Crystal, System, Theory, Remark, Segregation energy from its most stable site in bulk Cu (negative if bound) (most stable site) [eV]
W at the Σ9 (221)[1-10] symmetric tilt grain boundary in fcc Cu, 1.3 solute atoms per nm², RPBE, the same calculation in r2SCAN missed its lab check, -0.14